Computed values

ruthenium on the Sc sublattice at the Σ5 (310)[001] symmetric tilt grain boundary in L1₂-ordered Al3Sc, with 0.95 solute atoms per square nanometre | RPBE (remark: not checked against measurements) | energy of segregation from the same kind of site in bulk Al3Sc to the most stable site (negative if bound) -0.95 eV
Hf-Mo compound HfMo2 [P63/mmc], r2SCAN-optimized geometry | HSE06 + Boltzmann transport with a constant relaxation time (remark: the same calculation in r2SCAN missed its lab check on Hall coefficients for a constant mean free path) | initial slope dρ_H/dB of the ordinary Hall resistivity for B ∥ a at 295 K (negative if electron-like) -0.765 ×10⁻¹⁰ m³/C | R_H (ordinary, B → 0, B ∥ c, T = 295 K, negative if electron-like) 5.44 ×10⁻¹⁰ m³/C | direction-averaged ordinary low-field Hall coefficient R_H at 295 K (negative for electrons) 1.30 ×10⁻¹⁰ m³/C
an N dangling bond (backed by two Si) with added F near the interface of Si4O5N2 on Si(001), 3.7 Å into the amorphous Si4O5N2 from interface 2 | HISS (remark: one site in one model; shallow levels aren't counted; a lower structure may be missing) | charge state of lowest formation energy over the whole Si band gap 0.00 e
As in place of one Ir atom in the top plane of the Ir(111) surface, As relaxes off the site | BEEF-vdW on rescaled rev-vdW-DF2 geometries (remark: the same calculation in rev-vdW-DF2 missed its lab check on pure metals) | reaction energy of As-for-Ir substitution by AsH3 gas, with 3/2 H2(g) and solid Ir as by-products -0.95 eV | segregation energy relative to the equivalent site 4.4 Å below the surface (negative if this site is favored) -1.73 eV
amorphous In-Ga-Zn-O (In:Ga:Zn = 2:1:2), O atom (bonded to 1 In, 1 Ga and 2 Zn; 3.05 Å from the defect) at an O vacancy (charge 0; the missing O was bonded to 1 In, 1 Ga and 1 Zn; nearest metals Ga at 1.6 Å, Zn at 1.6 Å, In at 2.0 Å, In at 3.5 Å and Ga at 3.6 Å) | DFT-r2SCAN (remark: such values missed their lab check; a learned potential made the glass) | NQCC C_Q for ¹⁷O 2.72 MHz | quadrupolar asymmetry parameter η_Q 0.66
HBr(ads) on a-HfO2, OH site density 6.7 /nm², undissociated, 0.84 molecules/nm² | RPA+rSE@PBEsol//r²SCAN+rVV10 (remark: not checked against measurements; one small patch, and a learned potential made the glass; at best metastable, as a reacted form is lower in r2SCAN+rVV10) | adsorption energy (negative if bound) -0.43 eV
formation of surface-bound ethylcyclopentadienyl and SiCl from adsorbed cyclo[C(CH2CH3)(SiCl)CHCHCHCH] on the Si termination of CoSi2(111) | optB88-vdW//rev-vdW-DF2 (remark: not checked against measurements) | reaction energy E_rxn, non-interacting separate adsorbates 0.02 eV
gaseous AlS⁺, triplet, cation of: aluminium monosulfide | ωB97X-D3(BJ) | aluminum–sulfur distance 2.163 Å
α-quartz SiO2 [P3221], Sc on Si's site, net spin 1 μB at charge 0 and 0 μB at charge -1 | DD-r²SCAN | ΔQ (0/-1) 2.71 amu^½ Å | largest atomic displacement between the 0 and -1 charge states 0.24 Å
H at the Ru(0001)/O-terminated α-quartz SiO2(0001) coincidence interface, preferred site, area per solute 0.82 nm², surface cell ratio 13:4, relative rotation 13.9°, residual SiO2 strain -0.9% / -0.9% | DFT-r2SCAN (remark: an idealized interface, with no sites tried inside the SiO2) | minimum H-Ru distance from the solute 1.83 Å | minimum H-O distance from the solute 2.51 Å | Bader charge on the H solute atom -0.22 e | hydrogen solute atomic volume from Voronoi analysis 12.2 Å^3
diffusion of the Si self-interstitial along the (101) twin boundary in MnP-type NiSi | RPBE (remark: not checked against measurements; a path might leave an antisite behind) | migration barrier along [010] 1.44 eV
Ru(0001) with adsorbed CH3C(C)C(CH2)(CH3)O | rev-vdW-DF2 (remark: this method missed its lab check) | E_form (ref. CH4(g), H2O(g), H2(g)) 4.32 eV
Ca2MgPt2 [Immm] | DFT-PBEsol (remark: not checked against measurements) | electron-phonon coupling constant λ 0.201 | transport e-ph coupling strength in the a direction, λ_tr,a 0.197 | electron–phonon transport coupling parameter λ_tr for current along b 0.217 | transport electron-phonon coupling strength λ_tr for current along c 0.184 | Allen-Dynes logarithmic average phonon frequency 12.8 meV
amorphous InGaZnO4, O atom (neighbours Ga at 1.83 Å (which has 4 O), In at 2.18 Å (6 O), In at 2.21 Å (6 O); 3.71 Å from the defect) at an O vacancy holding one H (charge -1; as H on metal; the missing O was bonded to 1 In and 2 Ga; nearest metals Ga at 1.5 Å, Zn at 1.6 Å, Zn at 2.3 Å, Ga at 2.5 Å and Ga at 3.0 Å) | HSE06 ΔSCF on r²SCAN geometries (remark: not checked against measurements; a learned potential made the glass; metals trap two of the electrons, and in HSE06 such forms are almost never as stable as charge +1; without the cell's charged background, about 0.2 eV higher per unit of positive charge) | O 1s core-level shift (CLS) from the mean O binding energy in the pristine film -0.09 eV
zinc-blende InP [F-43m], Gd on In's site, neutral | PBEsol (partly with r²SCAN force constants) + T-matrix and Boltzmann transport (remark: the same calculation in r2SCAN missed its lab check) | critical defect density n_c for a 10% loss of lattice thermal conductivity (LTC) at 300 K 1.3e+18 cm^-3 | critical defect density n_c for a 50% loss of lattice thermal conductivity (LTC) at 300 K 3.6e+19 cm^-3
N on O's site in a stack of orthorhombic Hf0.5Zr0.5O2 between W(001) electrodes with 6.0 more O per nm², in the electrode's outer plane at interface 1, at a site bonded to 1 W + 2 Zr, 7.5×10¹³ per cm² | DFT-PBEsol (remark: one site in one model; the defect moves or rebonds away from this site; includes another atom's leaving its site) | Bader partial charge of N -1.41 e
wurtzite-structure GaN containing 16.7 at.% zinc and 16.7 at.% zirconium relative to total cations, (0001)-oriented film at 0% biaxial strain, single Ga32Zn8Zr8N48 special quasirandom structure, monodomain | r²SCAN+rVV10 | clamped-ion piezoelectric constant e33 -0.93 C/m2 | relaxed-ion minus clamped-ion piezoelectric constant e33 2.71 C/m2 | unrelaxed-ion elastic constant C33 397 GPa
3C-SiC [F-43m], Rh on C's site, charge +1, no free-carrier scattering | PBEsol (partly with r²SCAN force constants) + T-matrix and Boltzmann transport (remark: the same calculation in r2SCAN missed its lab check on dopants that give free carriers; the defect's scattering is probably a little low; may not be converged in the phonon mesh; rough, as it's largely extrapolated to long waves; from a small supercell, whose images affect the defect strongly) | lattice thermal conductivity at 300 K for a defect concentration of 1 × 10²¹ cm⁻³ 54.9 W/(m K)
amorphous Ga-Zn-O with Ga:Zn = 1:1, O atom (bonded to 1 Ga and 3 Zn; 3.98 Å from the defect) at interstitial H (charge -1; as a hydroxyl; nearest metals Ga at 2.4 Å, Ga at 2.5 Å, Zn at 2.5 Å, Ga at 2.7 Å and Ga at 2.9 Å) | DFT-r2SCAN (remark: not checked against measurements; a learned potential made the glass; metals trap two of the electrons, and in HSE06 such forms are almost never as stable as charge +1; includes a lasting rearrangement of the glass; without the cell's charged background, about 0.2 eV higher per unit of positive charge; with the core hole its sign may differ) | O 1s binding energy shift in the initial-state approximation, relative to the O mean in the pristine film -0.60 eV | O 1s BE shift (initial state only, same atom, defective minus pristine) -0.10 eV
Si vacancy near the SiO2/Si0.75Ge0.25(001) interface (Si0.75Ge0.25 strained to Si), 8.9 Å into the Si0.75Ge0.25 from interface 2, at a site bonded to 1 Ge + 3 Si, Fermi level at the VBM of Si0.75Ge0.25, against Si | DFT-HSE06 (remark: one site in one model; not checked against measurements) | E_f (q = +2) 4.20 eV | E_f (q = 0) 3.76 eV
I(ads) layer on Si/Ti-terminated TiSi2(131) (C54 structure with a < b < c), A = 1.11 nm² | rev-vdW-DF2 | work function at a coverage of 3.6 per nm² 5.27 eV | average Bader charge per adsorbate at a coverage of 3.6 nm⁻² -0.41 e | work function at a coverage of 4.5 per nm² 5.17 eV | average Bader charge per adsorbate at a coverage of 4.5 nm⁻² -0.40 e | work function at a coverage of 5.4 per nm² 5.06 eV | average Bader charge per adsorbate at a coverage of 5.4 nm⁻² -0.39 e
porous low-k organosilicate glass (SiCOH) with two methyl groups per three Si atoms (simulated as Si27C18O45H54), reaction Si-O + HBr → Si-Br + H-O of one molecule with one Si-O bond, one bond chosen for a low TS, 1.64 Å long, coordination 3 O + 1 C at the attacked Si and 2 Si at the leaving O, angle at that O 133° | PBE0-D3(BJ) on r²SCAN+rVV10 geometries (remark: barely checked against measurements; the glass is a bond-switching model; probably about 0.2 eV too low, to judge by coupled cluster on molecules) | E(TS) − E(free molecule) − E(empty glass) 0.84 eV | barrier to reaction from the molecule's energetically most favourable state beside the bond 1.27 eV
Si-I, substitutional zinc dopant, ground-state configuration in each charge state | DD-r²SCAN (remark: the spin is unsure) | defect relaxation volume for q = 0 2.5 Å^3 | dE_f/dε for biaxial strain in the (001) plane, tension positive, q = 0 -20 meV/% | strain sensitivity of the defect formation energy under [110] uniaxial tensile stress, signed minimum over orientations (q = 0) -37 meV/% | rate of change of the formation energy with uniaxial-stress tensile strain along [110], q = 0, highest value over orientations 19 meV/%
amorphous In-Ga-Zn-O (In:Ga:Zn = 4:2:3), O atom (bonded to 1 In, 1 Ga and 2 Zn at 1.88 to 2.18 Å), pristine, quenched model 5 | r²SCAN with semicore states (remark: such values missed their lab check; a learned potential made the glass) | NQCC C_Q for ¹⁷O -2.83 MHz